Simulation summary

1. clean copper (111) surface, reaction Ru(EtCp)2 → C14H17Ru* + H* (by C-H scission; Ru(EtCp)2 = bis(ethylcyclopentadienyl)ruthenium) at a full inhibitor layer of 1,3-dimethylimidazol-2-ylidene (bound by IMe → C5H7N2* + ½ H2; 3.4 per nm²), less one molecule per cell,, cell footprint 1.48 nm²: rev-vdW-DF2//r2SCAN+rVV10 (remark: not checked against measurements; an unconfirmed saddle) transition-state energy (relative to the separated reactants) 1.10 eV, activation barrier (from the adsorbed state) 1.83 eV, shift of the transition-state energy by the inhibitor (inhibited less uninhibited surface, each at its best site) 0.76 eV
2. water-induced Hf–N bond breaking at an oxidized hafnium nitride surface under aqueous conditions (cluster model: Hf(OH)3-NHHf(OH)3), pure-water hydrolysis, 3 explicit water molecules added: r2SCAN-D4/SMD//B3LYP-D4 (remark: this method missed its lab check; the change with temperature is unreliable; the metal has fewer neighbors than in many solids, so may react far more easily than its film; the metal may hold too few waters; ωB97M-V's barriers on metals are below measured ones; forms with a further bridge, which can be much lower, were left out) log10 of the Eyring rate per bond in s⁻¹ (80 °C, in pure water) 6.2, log10 of the Eyring rate per bond in s⁻¹ (160 °C, in pure water) 7.6
3. wurtzite BeO in P63mc, H on O's site, charge -1, H relaxed off the site, like an interstitial beside a vacancy, no free-carrier scattering, 1e20 defects/cm³, averaged over directions: HSE06 (partly with r2SCAN force constants) + T-matrix and Boltzmann transport (remark: the same calculation in r2SCAN missed its lab check on dopants that give free carriers) lattice thermal conductivity at 300 K (with only the defect's mass change) 303 W/(m K)
4. CH3CH(CH3)NCCHN(ads) → CH3C(CH3)NCCHN(ads) + H(ads) on CoSi(100) with mixed Co/Si termination: RPBE//rev-vdW-DF2 (remark: not checked against measurements) reaction energy (each species adsorbed separately) 0.68 eV